DFT results

At the DFT-r2SCAN level, Cd₂Al₇GeAs₈S₂ in Pm (closely spaced impurity pair) (remark: doubtful: a label or description may not fit the structure that was computed) shows a defect–defect interaction energy (negative if attractive) of -0.133 eV. At the DFT-HSE06 level, Hf₁₀MoGe₅ in Amm2 (dopants on mutually distant sites) (remark: doubtful: it includes the strain energy of another functional's geometry) shows a defect–defect interaction energy (negative if attractive) of 0.430 eV. At the SG4 level, Mo₂Al₂B₇C in P1 (pair in the middle configuration) (remark: doubtful: it includes the strain energy of another functional's geometry) shows a defect–defect interaction energy (negative if attractive) of 0.009 eV. According to DFT-PBEsol, Zr₁₃Re₂Te₁₂ in Cm (dopants on mutually distant sites) (remark: doubtful) has a defect–defect interaction energy (negative if attractive) of 1.108 eV.